According to PBE0-D3(BJ)/SMD//B3LYP-D4, the aqueous oxidation of the Si-H bond of Si(SiH3)3-H (a cluster model of silicon) by H2O2 with F⁻ (3 further explicit waters, etchant at 1 mol/L, its parts already together, a second alternative to the lowest path found, one-step oxidation) (remark: this method missed its lab check) has an overall free-energy barrier ΔG‡ (25 °C, largest climb from the reactants or any earlier minimum) of 120.9 kJ/mol.

At the ωB97M-V/C-PCM//B3LYP-D4 level, the aqueous cleavage of the Sc-O bond of ScF2(H2O)-OSc(OH)2(H2O) (a cluster model of Sc2O3) by HF with H3O⁺ (3 further explicit waters, etchant at 1 mol/L, its parts already together, a path on which the metal first binds the new group) (remark: this method missed its lab check; includes the metal's uptake of water; the metal may hold too few waters; forms with a further bridge, which can be much lower, were left out) shows a Gibbs free energy of the reactant complex relative to the separated reactants at 25 °C of -172.0 kJ/mol, a relative Gibbs energy of TS1 (Sc-F formation, 25 °C, separated reactants taken as zero) of -167.8 kJ/mol, a ΔG(separated reactants → intermediate) at 25 °C, with the bond still intact and a new ligand other than water on the metal of -233.4 kJ/mol, a Gibbs free energy of TS2 (Sc–O bond cleavage) relative to the separated reactants at 25 °C of -181.8 kJ/mol and a ΔG_PC relative to isolated reactants (T = 25 °C) of -206.9 kJ/mol.

At the DD-r²SCAN level, the F_O-H_i associate in monoclinic zirconium dioxide (global-minimum configuration found for each charge state) (remark: not checked against measurements) shows a lowest principal elastic dipole moment at charge 0 (positive sign: defect expands the lattice) of -2.4 eV, a middle principal value of the elastic dipole tensor P_ij at q = 0 (positive = expands the crystal) of 1.2 eV and a largest principal value of the elastic dipole tensor in charge state 0 (positive for lattice expansion) of 5.4 eV.

According to r²SCAN+rVV10//rev-vdW-DF2, the reaction Al(acac)(CH3)* → Al(acac)* + CH3* on Al/Rh-terminated RhAl(110) (acac: acetylacetonate) (remark: the same calculation in rev-vdW-DF2 missed its lab check) has an activation energy from the adsorbed reactant of 1.16 eV.